Computed values

disordered RuO2 layer on Ru(0001), with 3.8 OH per nm² (a model of ruthenium's native oxide), reaction SiMe2(NMe2)2 → SiMe2(NMe2)* + NMe2* (SiMe2(NMe2)2 = bis(dimethylamino)dimethylsilane), 1.57 nm² cell, gas at 10 Pa
functional: transition-state theory on rev-vdW-DF2//r2SCAN+rVV10
remark: this method missed its lab check on sticking probabilities; includes a change of the surface's moments; includes a rearrangement of the surface; its electronic state is in doubt; one patch of a glass that a learned potential made; with estimated vibrations
log10(r_net / s⁻¹) per site at 150 °C, competing reactions neglected: -2.8
log10(r_net / s⁻¹) per site at 250 °C, competing reactions neglected: -2.6
log10(r_net / s⁻¹) per site at 350 °C, competing reactions neglected: -2.5
log10(r_net / s⁻¹) per site at 450 °C, competing reactions neglected: -2.6

bare copper(111), reaction HfCp(NMe2)3 → C11H22HfN3* + H* (by C-H scission; HfCp(NMe2)3 = (cyclopentadienyl)tris(dimethylamido)hafnium) at a full inhibitor layer of diethyl sulfide (bound by Et2S → C4H9S* + ½ H2; 2.7 per nm²), 1.48 nm² cell, gas at 10 Pa
functional: transition-state theory on rev-vdW-DF2//r2SCAN+rVV10
remark: not checked against measurements; a product has no bond to the surface, and might desorb; an unconfirmed saddle; assumes that the H is carried off; with estimated vibrations
log10(r_net / s⁻¹) per site at 150 °C, competing reactions neglected: -11.1
log10(r_net / s⁻¹) per site at 250 °C, competing reactions neglected: -9.5
log10(r_net / s⁻¹) per site at 350 °C, competing reactions neglected: -8.3

bare Ru(0001), reaction [C2H2N3]H* + Ru(EtCp)2 → [C2H2N3]Ru(EtCp)* + EtCpH (Ru(EtCp)2 = bis(ethylcyclopentadienyl)ruthenium) at a full inhibitor layer of 1,2,4-triazole (bound by triazole → C2H3N3*; 3.8 per nm²), less one molecule per cell,, 1.57 nm² cell, gas at 10 Pa
functional: transition-state theory on r2SCAN+rVV10
remark: not checked against measurements; an unconfirmed saddle; the separated products may be too high; with estimated vibrations
log10(r_net / s⁻¹) per site at 150 °C, competing reactions neglected: -15.5
log10(r_net / s⁻¹) per site at 250 °C, competing reactions neglected: -12.8
log10(r_net / s⁻¹) per site at 350 °C, competing reactions neglected: -11.0

TiN(111), with a full layer of O in the places of the next N, and H on one O in three, reaction O-H* + MoF6 → O-MoF5* + HF, 0.93 nm² cell, gas at 10 Pa
functional: transition-state theory on r2SCAN+rVV10
remark: this method missed its lab check on sticking probabilities; includes a rearrangement of the surface
log10(r_net / s⁻¹) per site at 150 °C, competing reactions neglected: -1.1
log10(r_net / s⁻¹) per site at 250 °C, competing reactions neglected: 1.3
log10(r_net / s⁻¹) per site at 350 °C, competing reactions neglected: 2.9
log10(r_net / s⁻¹) per site at 450 °C, competing reactions neglected: 3.8

NH2/NH-terminated amorphous Si3N4 (4.3 NH2/nm², 4.3 NH/nm²), reaction N-H* + Mo(MeCp)(CO)2(NO) → N-Mo(CO)2(NO)* + MeCpH (Mo(MeCp)(CO)2(NO) = dicarbonyl(methylcyclopentadienyl)(nitrosyl)molybdenum), 1.16 nm² cell, gas at 10 Pa
functional: transition-state theory on rev-vdW-DF2//r2SCAN+rVV10
remark: this method missed its lab check on sticking probabilities; its edge-sharing tetrahedra may be unusually reactive; one patch of a glass that a learned potential made; the slab has a lower form; with estimated vibrations
log10(r_net / s⁻¹) per site at 150 °C, competing reactions neglected: -10.3
log10(r_net / s⁻¹) per site at 250 °C, competing reactions neglected: -8.8
log10(r_net / s⁻¹) per site at 350 °C, competing reactions neglected: -7.7
log10(r_net / s⁻¹) per site at 450 °C, competing reactions neglected: -7.0

amorphous SiO2 with 4.1 OH per nm², reaction O-[C3H9Si]* + AlCl3 → O-AlCl2* + [C3H9Si]Cl at a full inhibitor layer of (dimethylamino)trimethylsilane (bound by SiMe3(NMe2) + H* → SiC3H9* + C2H7N; 2.8 per nm²), less one molecule per cell,, 1.45 nm² cell, gas at 10 Pa
functional: transition-state theory on ωB97M-V//r2SCAN+rVV10
remark: not checked against measurements; one patch of a glass that a learned potential made; the slab has a lower form; with estimated vibrations
log10(r_net / s⁻¹) per site at 150 °C, competing reactions neglected: -4.5
log10(r_net / s⁻¹) per site at 250 °C, competing reactions neglected: -1.2
log10(r_net / s⁻¹) per site at 350 °C, competing reactions neglected: -0.4

bare W(110), reaction Mo(cht)(CO)3 → C10H7MoO3* + H* (by C-H scission; Mo(cht)(CO)3 = tricarbonyl(cycloheptatriene)molybdenum) at a full inhibitor layer of bis(dimethylamino)dimethylsilane (bound by SiMe2(NMe2)2 → SiC4H12N* + C2H6N*; 1.3 per nm²), less one molecule per cell,, 1.48 nm² cell, gas at 10 Pa
functional: transition-state theory on r2SCAN+rVV10
remark: not checked against measurements; assumes that the H is carried off; with estimated vibrations
log10(r_net / s⁻¹) per site at 150 °C, competing reactions neglected: 4.1
log10(r_net / s⁻¹) per site at 250 °C, competing reactions neglected: 4.1
log10(r_net / s⁻¹) per site at 350 °C, competing reactions neglected: 4.1

amorphous MoO3 with an OH density of 4.1 nm⁻², as a model of native Mo oxide, reaction [C4H9O3P]H* + HfCl4 → [C4H9O3P]HfCl3* + HCl at a full inhibitor layer of butylphosphonic acid (bound by BuPO3H2 + OH* → PC4H10O3* + H2O; 3.4 per nm²), less one molecule per cell,, 1.46 nm² cell, gas at 10 Pa
functional: transition-state theory on optB88-vdW//r2SCAN+rVV10
remark: not checked against measurements; a structure isn't fully relaxed; from a constrained structure, not a true saddle; one patch of a glass that a learned potential made; the reference layer relaxed to a lower form; with estimated vibrations
log10(r_net / s⁻¹) per site at 150 °C, competing reactions neglected: 4.1
log10(r_net / s⁻¹) per site at 250 °C, competing reactions neglected: 4.1
log10(r_net / s⁻¹) per site at 350 °C, competing reactions neglected: 4.1

amorphous WO3 with an OH density of 4.1 nm⁻², as a model of native W oxide, reaction O-H* + Hf(MeCp)2Me(OMe) → O-Hf(MeCp)2(OMe)* + CH4 (Hf(MeCp)2Me(OMe) = methoxo(methyl)bis(methylcyclopentadienyl)hafnium), 1.46 nm² cell, gas at 10 Pa
functional: transition-state theory on HSE06-D3(BJ)//r2SCAN+rVV10
remark: r2SCAN+rVV10 missed its lab check on sticking probabilities; an approximate top, which may be no true saddle; one patch of a glass that a learned potential made
log10(r_net / s⁻¹) per site at 150 °C, competing reactions neglected: 4.1
log10(r_net / s⁻¹) per site at 250 °C, competing reactions neglected: 4.1
log10(r_net / s⁻¹) per site at 350 °C, competing reactions neglected: 4.0
log10(r_net / s⁻¹) per site at 450 °C, competing reactions neglected: 3.9

amorphous Al2O3 with 7.2 OH per nm², reaction [C5H9O2]* + Mo(CO)6 → [C5H9O2]Mo(CO)5* + CO at a full inhibitor layer of pivalic acid (bound by tBuCOOH + OH* → C5H9O2* + H2O; 3.6 per nm²), 1.11 nm² cell, gas at 10 Pa
functional: transition-state theory on optB88-vdW//r2SCAN+rVV10
remark: not checked against measurements; one patch of a glass that a learned potential made; the slab has a lower form; with estimated vibrations
log10(r_net / s⁻¹) per site at 150 °C, competing reactions neglected: -16.5
log10(r_net / s⁻¹) per site at 250 °C, competing reactions neglected: -13.4
log10(r_net / s⁻¹) per site at 350 °C, competing reactions neglected: -11.3

amorphous HfO2 surface bearing 6.7 OH groups per nm², reaction O-[C6H11]* + Hf(NMe2)4 → O-Hf(NMe2)3* + [C6H11]NMe2 (Hf(NMe2)4 = tetrakis(dimethylamido)hafnium) at a full inhibitor layer of 3-hexyne (bound by hexyne + H* → C6H11*; 2.5 per nm²), less one molecule per cell,, 1.19 nm² cell, gas at 10 Pa
functional: transition-state theory on r2SCAN+rVV10
remark: not checked against measurements; an unconfirmed saddle; one patch of a glass that a learned potential made; the separated products may be too high; with estimated vibrations
log10(r_net / s⁻¹) per site at 150 °C, competing reactions neglected: -8.9
log10(r_net / s⁻¹) per site at 250 °C, competing reactions neglected: -8.6
log10(r_net / s⁻¹) per site at 350 °C, competing reactions neglected: -8.4

hydroxylated monoclinic ZrO2(-111) facet bearing 4.5 bridging OH groups per square nanometer, reaction C3H9OSi* + H2O → C3H10OSi + OH* at a full inhibitor layer of (dimethylamino)trimethylsilane (bound by SiMe3(NMe2) + H* → SiC3H9* + C2H7N; 3.0 per nm²), 1.33 nm² cell, gas at 10 Pa
functional: transition-state theory on r2SCAN+rVV10
remark: this method missed its lab check on layers' densities and losses; a higher saddle may lie on the way
log10(r_net / s⁻¹) per site at 150 °C, competing reactions neglected: -1.0
log10(r_net / s⁻¹) per site at 250 °C, competing reactions neglected: 0.0
log10(r_net / s⁻¹) per site at 350 °C, competing reactions neglected: 0.1
log10(r_net / s⁻¹) per site at 450 °C, competing reactions neglected: 0.1

AlN(0001) with three NH2 and one NH3 per four surface Al atoms, reaction MoCl5 → MoCl4(NH)* + Cl* (in which its Mo-Cl bond parts, with what it took from the surface in brackets), 1.00 nm² cell, gas at 10 Pa
functional: transition-state theory on optB88-vdW//r2SCAN+rVV10
remark: r2SCAN+rVV10 missed its lab check on sticking probabilities; includes a surface proton's move; other bonds change too; the polar slab has an unscreened field; with estimated vibrations
log10(r_net / s⁻¹) per site at 150 °C, competing reactions neglected: -4.5
log10(r_net / s⁻¹) per site at 250 °C, competing reactions neglected: -4.0
log10(r_net / s⁻¹) per site at 350 °C, competing reactions neglected: -3.7
log10(r_net / s⁻¹) per site at 450 °C, competing reactions neglected: -3.4

bare C54-TiSi2(001), reaction [C6H5N]H* + Hf(NMe2)4 → [C6H5N]Hf(NMe2)3* + HNMe2 (Hf(NMe2)4 = tetrakis(dimethylamido)hafnium) at a full inhibitor layer of aniline (bound by aniline → C6H6N* + H*; 4.5 per nm²), less one molecule per cell,, 1.57 nm² cell, gas at 10 Pa
functional: transition-state theory on r2SCAN+rVV10
remark: not checked against measurements; other bonds change too; the slab has a lower form; with estimated vibrations
log10(r_net / s⁻¹) per site at 150 °C, competing reactions neglected: -15.9
log10(r_net / s⁻¹) per site at 250 °C, competing reactions neglected: -14.2
log10(r_net / s⁻¹) per site at 350 °C, competing reactions neglected: -13.1

bare molybdenum(110), reaction Ru(EtCp)2 → Ru(EtCp)* + EtCp* (Ru(EtCp)2 = bis(ethylcyclopentadienyl)ruthenium) at a full inhibitor layer of butylphosphonic acid (bound by BuPO3H2 → PC4H10O3* + ½ H2; 5.9 per nm²), 1.54 nm² cell, gas at 10 Pa
functional: transition-state theory on rev-vdW-DF2//r2SCAN+rVV10
remark: not checked against measurements; a structure isn't fully relaxed; a surface atom is drawn up, over an unknown barrier; from a constrained structure, not a true saddle; its electronic state is in doubt; the final products' energy is unknown; with estimated vibrations
log10(r_net / s⁻¹) per site at 150 °C, competing reactions neglected: -107.3
log10(r_net / s⁻¹) per site at 250 °C, competing reactions neglected: -87.1
log10(r_net / s⁻¹) per site at 350 °C, competing reactions neglected: -73.3

amorphous Ta2O5 surface bearing 4.7 OH groups per nm², reaction C4H12NOSi* + H2 → C4H13NOSi + H* at a full inhibitor layer of bis(dimethylamino)dimethylsilane (bound by SiMe2(NMe2)2 + H* → SiC4H12N* + C2H7N; 3.1 per nm²), 1.27 nm² cell, gas at 10 Pa
functional: transition-state theory on rev-vdW-DF2//r2SCAN+rVV10
remark: r2SCAN+rVV10 missed its lab check on layers' densities and losses; an unconfirmed saddle; one patch of a glass that a learned potential made; the loss may only thin the layer; the slab has a lower form; with estimated vibrations
log10(r_net / s⁻¹) per site at 150 °C, competing reactions neglected: -16.5
log10(r_net / s⁻¹) per site at 250 °C, competing reactions neglected: -12.6
log10(r_net / s⁻¹) per site at 350 °C, competing reactions neglected: -9.9
log10(r_net / s⁻¹) per site at 450 °C, competing reactions neglected: -7.9